crystal & case & method & remark & reaction energy ΔE for converting the hydride to OH beside two trapped electrons in the -1 charge state [eV] \\
\hline
H interstitial in amorphous Sn-Zn-O (Sn:Zn = 1:2) & site-averaged & r2SCAN & a learned potential made the glass; not checked against measurements; some of its traps are shallow in r2SCAN, and may ionise in a larger cell & -0.60 \\